First-principles data

| formula | symmetry | functional | computed bandgap energy [eV] |
|---|---|---|---|
| Ti₂Rh₄Ni₂B | I4/mmm | DFT (r2SCAN) | 0.0 |
| V₂Mn₃Al | P4/mmm | DFT (PBEsol) | 0.0 |